| compound | method | remark | result |
|---|---|---|---|
| Pm-3m ScPt(110) on R-3m Sb2Te2Se(0001) | r²SCAN+rVV10 | this method failed a lab check: work of separation | work of separation 1.00 J m⁻² |
| monolayer ZrSSe stacked on monolayer In2Se3-up | r²SCAN+rVV10 with HSE06 band edges | - | conduction band offset (ZrSSe relative to In2Se3-up) 0.435 eV |